Crystal & Space group & System & Method & Result \\
\hline
Al3InBAs5 & R3m, rhombohedral & +2.25% shear strain between [11-20] and [1-100] & MACE-MPA-0 (machine-learned potential) & strain energy E_s 1.111 meV per atom; stress in shear 0.694 GPa \\
AlPd2Pt & Fmmm, orthorhombic & +1% uniaxial strain along [100] & MACE-MPA-0 (machine-learned potential) & strain energy E_s 0.336 meV per atom; uniaxial stress σ (positive in tension) 0.701 GPa \\